Calculations on a tantalum-for-molybdenum substitution (site 1 of 2) in β-Gd2Mo3O12 in P-421m (1 in 6) with r²SCAN yield a substitutional energy of 0.49 eV. With r²SCAN, we obtain for a carbon-for-nitrogen substitution in CaLa2SnN in P2/m (1 in 6) a substitutional energy of 2.55 eV. With r²SCAN+SOC, we obtain for a molybdenum-for-tantalum substitution (site 4 of 5) in Ta5NbC3 in P3m1 (1 in 20) (remark: doubtful: it includes the strain energy of another functional's geometry) a substitutional energy of 0.96 eV. Calculations on a platinum-for-aluminum substitution in AlN (1 in 36) with SOGGA (remark: doubtful: it includes the strain energy of another functional's geometry) yield a substitutional energy of 7.48 eV. Calculations on a titanium-for-niobium substitution in Cu3Nb2O8 in P-1 (1 in 4) with SOGGA11 (remark: not the ground state; doubtful: it includes the strain energy of another functional's geometry) yield a substitutional energy of 1.04 eV. Calculations on an indium-for-tin substitution in RuSn2 in I4/mcm (1 in 16) with optB88-vdW (remark: doubtful: it includes the strain energy of another functional's geometry) yield a substitutional energy of -0.11 eV. Calculations on a strontium-for-calcium substitution in Ca2SnO4 in Pbam (1 in 8) with MS1 (remark: doubtful: it includes the strain energy of another functional's geometry) yield a substitutional energy of 0.56 eV. With LDA, we obtain for a mercury-for-aluminum substitution (2-fold site) in FeAl5 in I4/mcm (1 in 40) (remark: doubtful: it includes the strain energy of another functional's geometry) a substitutional energy of 0.81 eV. Calculations on Ga substituting for Al in Zr2ZnAl in I4/mmm (1 in 8) with r²SCAN yield a substitutional energy of -0.30 eV. With MS-B86bl, we obtain for a vanadium-for-tungsten substitution (next to 6 S) in WMoS2Se2 in P-6m2 (1 in 6) (remark: doubtful: it includes the strain energy of another functional's geometry) a substitutional energy of -0.29 eV. With SevenNet-l3i5+D3(BJ) (machine-learned potential), we obtain for Te substituting for Cl in Cs4HClBr2 in P2/m (1 in 4) a substitutional energy of 3.06 eV. Calculations on a boron-for-carbon substitution (site 2 of 2) in TiMoC in R3m (1 in 8) with WC (remark: doubtful: it includes the strain energy of another functional's geometry) yield a substitutional energy of 0.67 eV.